Simulation summary

PBE0-D3(BJ)//ωB97X-D3(BJ) predicts that the gas-phase dissociative ionization e⁻ + WOCl4(SMe2) → WCl4(SMe2)⁺ + O + 2 e⁻ (remark: not checked against measurements) has a thermochemical threshold energy at 0 K of 12.95 eV. PBE0-D3(BJ)//ωB97X-D3(BJ) predicts that the gas-phase dissociative ionization e⁻ + GaPhCl2 → GaCl2⁺ + Ph + 2 e⁻ (remark: not checked against measurements) has a thermochemical threshold energy at 0 K of 11.73 eV. PBE0-D3(BJ)//ωB97X-D3(BJ) predicts that the gas-phase electron-impact dissociative ionization e + GeH(NH2)2 → GeH(NH2)⁺ + NH2 + 2e (remark: not checked against measurements) has a thermochemical threshold energy at 0 K of 10.52 eV. ωB97M-V//ωB97X-D3(BJ) gives the gas-phase reaction e + GeHFCl2 → GeHCl2 + F⁺ + 2e (remark: not checked against measurements) a thermochemical threshold energy at 0 K of 22.67 eV. CCSD(T)//ωB97X-D3(BJ) gives the gas-phase dissociative ionization e⁻ + GaMe2(NH2) → GaMe2⁺ + NH2 + 2 e⁻ (remark: not checked against measurements) a thermochemical threshold energy at 0 K of 10.02 eV. PBE0-D3(BJ)//ωB97X-D3(BJ) predicts that the gas-phase dissociative ionization e⁻ + CoF(NH2) → CoF + NH2⁺ + 2 e⁻ (remark: not checked against measurements; a ground state's spin is unsure) has a thermochemical threshold energy at 0 K of 14.63 eV. PBE0-D3(BJ)//ωB97X-D3(BJ) predicts that the gas-phase dissociative electron attachment e⁻ + InMe2(O2CH) → InMe2⁻ + O2CH (remark: not checked against measurements) has a thermochemical threshold energy at 0 K of 3.31 eV. PBE0-D3(BJ)//ωB97X-D3(BJ) gives the gas-phase dissociative electron attachment e⁻ + Ru(PhEt)(chd) → Ru(chd)⁻ + PhEt (PhEt: ethylbenzene, chd: 1,3-cyclohexadiene) (remark: not checked against measurements) a thermochemical threshold energy at 0 K of 2.74 eV. PBE0-D3(BJ)//ωB97X-D3(BJ) gives the gas-phase dissociative ionization e⁻ + WOF4(NHMe2) → WOF4 + HNMe2⁺ + 2 e⁻ (remark: not checked against measurements) a thermochemical threshold energy at 0 K of 9.21 eV. CCSD(T)//ωB97X-D3(BJ) predicts that dissociative electron attachment to gas-phase GeBr2I2 yielding Br⁻ and GeBrI2 (remark: not checked against measurements) has a thermochemical threshold energy at 0 K of -0.29 eV. CCSD(T)//ωB97X-D3(BJ) predicts that the gas-phase dissociative electron attachment e⁻ + TaO(NH2)3 → TaO(NH2)2 + NH2⁻ (remark: not checked against measurements) has a thermochemical threshold energy at 0 K of 3.69 eV. PBE0-D3(BJ)//ωB97X-D3(BJ) predicts that the gas-phase dissociative ionization e⁻ + CuCp(C2H4) → CuCp + C2H4⁺ + 2 e⁻ (remark: not checked against measurements) has a thermochemical threshold energy at 0 K of 12.04 eV. ωB97M-V//ωB97X-D3(BJ) gives the gas-phase dissociative electron attachment e⁻ + FeCp(CO)2 → Fe(CO)2⁻ + Cp (remark: not checked against measurements; the double hybrid and the other functionals disagree; a ground state's spin is unsure; spin-contaminated) a thermochemical threshold energy at 0 K of 2.96 eV. B2GP-PLYP-D3(BJ)//ωB97X-D3(BJ) predicts that the gas-phase dissociative ionization e⁻ + TiF4(PH3) → TiF3(PH3) + F⁺ + 2 e⁻ (remark: not checked against measurements) has a thermochemical threshold energy at 0 K of 22.84 eV. CCSD(T)//ωB97X-D3(BJ) predicts that dissociative electron attachment to gas-phase BHFCl yielding Cl⁻ and BHF (remark: not checked against measurements) has a thermochemical threshold energy at 0 K of 1.76 eV. ωB97M-V//ωB97X-D3(BJ) predicts that the gas-phase dissociative electron attachment e⁻ + BF3(OH2) → BF2(OH2) + F⁻ (remark: not checked against measurements) has a thermochemical threshold energy at 0 K of 4.11 eV.